First-principles data

1. In$_{4}$Cu$_{4}$Pb$_{3}$Mg$_{3}$ (C2/m), ordered C2/m structure with 75% unlike-atom pairs: optPBE-vdW (remark: doubtful: it includes the strain energy of another functional's geometry) energy relative to the C2/m order with 100% unlike pairs 3.917 meV/atom
2. Cs4MgCdSn2 (Cm): TM (remark: doubtful: it includes the strain energy of another functional's geometry) energy relative to the C2/m order with 100% unlike pairs 0.174 meV/atom